First-principles data

Q: What does ωB97M-V//r²SCAN+rVV10 give for the reaction O-Si(nPr)(OMe)2* + H2O + H2O → O-Si(nPr)(OH)(OMe)* + MeOH + H2O (co-reactant's ligand exchange; following O-H* + Si(nPr)(OMe)3 → O-Si(nPr)(OMe)2* + MeOH; the grafted Si is bonded to one O of the surface) on α-cristobalite SiO2(101) surface with a single-silanol density of 4.9 nm⁻² (1.63 nm² surface cell) (remark: not checked against measurements)?
A: The ΔE_coads, both molecules before reaction, negative means bound is -1.12 eV, the ΔE_rxn from the separated reactants to the separated products is 0.09 eV, the ΔE_rxn from the separated reactants to the separated products, at the most favourable site found is -0.02 eV, the ΔE_rxn from the separated reactants to the adsorbed products, prior to desorption is -0.93 eV and the energy required to desorb both gaseous products is 1.02 eV.